When GaS$_{4}$SrTl [P4/nbm] is calculated with MACE-MPA-0 (machine-learned potential), the single-crystal elastic constant C44 is 12.29 GPa, the polycrystalline Poisson's ratio ν (Hill average) is 0.274, the longitudinal sound speed in the polycrystalline material is 3.389 km/s, the aggregate shear-wave velocity V$_{S}$ is 1.891 km/s and the Θ$_{D}$ (elastic) is 211.6 K.

When half-Heusler PtSbSc ((110) in-plane biaxial strain of -3%) is calculated with HSE06, the calculated minimum direct band gap is 1.320 eV.